{"formula": "BaV2P2", "sg": "I4/mmm", "xc": "r2SCAN+SOC", "theoretical energy band gap [eV]": 0.00}
{"formula": "NaLiRaSnSe4", "sg": "I-4, tetragonal", "case": "uniaxially strained by +3.6% along [001]", "xc": "r2SCAN+D3(BJ)+SOC", "theoretical energy band gap [eV]": 2.40}